{"compound": "InGaZnO4 in the amorphous phase", "system": "O atom (bonded to 2 In and 1 Ga; 3.14 Å from the defect) at an O vacancy holding two H (charge 0; as two H on metals; the missing O was bonded to 1 In, 1 Ga and 1 Zn; nearest metals Ga at 1.9 Å, Zn at 2.3 Å, In at 2.5 Å, Ga at 2.8 Å and Ga at 3.1 Å)", "method": "HSE06 on r²SCAN geometries", "remark": "such values missed their lab check; a learned potential made the glass; includes a lasting rearrangement of the glass", "oxygen-17 quadrupolar coupling C_Q [MHz]": 6.03}
{"compound": "amorphous In-Ga-Zn-O (In:Ga:Zn = 10:1:1)", "system": "O atom (bonded to 4 In at 2.09 to 2.29 Å), defect-free, quenched sample 2", "method": "r²SCAN with semicore states", "remark": "such values missed their lab check; a learned potential made the glass", "oxygen-17 quadrupolar coupling C_Q [MHz]": -2.95}
{"compound": "amorphous ternary oxide containing indium and zinc in a mole ratio of 1 to 2", "system": "O atom (bonded to 2 In and 2 Zn; 3.81 Å from the defect) at an O vacancy (charge 0; the missing O was bonded to 2 In and 2 Zn; nearest metals In at 1.5 Å, Zn at 1.9 Å, In at 2.6 Å, Zn at 3.0 Å and Zn at 3.0 Å)", "method": "r²SCAN", "remark": "such values missed their lab check; a learned potential made the glass; the sign means little, as η is near 1", "oxygen-17 quadrupolar coupling C_Q [MHz]": -0.90, "quadrupole asymmetry parameter η": 0.98}
{"compound": "amorphous In-Ga-Zn oxide (In:Ga:Zn = 3:1:1)", "system": "O atom (bonded to 1 In and 2 Ga; 3.30 Å from the defect) at an O vacancy (charge 0; the missing O was bonded to 3 In and 1 Ga; nearest metals Ga at 1.6 Å, In at 1.8 Å, In at 2.4 Å, In at 2.7 Å and In at 3.4 Å)", "method": "LAK on r²SCAN geometries", "remark": "such values missed their lab check; a learned potential made the glass", "oxygen-17 quadrupolar coupling C_Q [MHz]": 5.20}